[r2SCAN+rVV10] Ba3NiScGeO4 (P4/nmm, #129): energy of formation = -2.57 eV per atom
[DFT-r2SCAN] Mo5As2P4 (R3m, #160): energy of formation = -0.54 eV per atom